DFT results

Formula; Symmetry; Method; Energy of mixing from Rb5AgO2Te and K5AgO2Te in the P4/mmm structure [meV/atom]
tetragonal RbK4AgO2Te; P4/mmm, #123; AM05; 0.454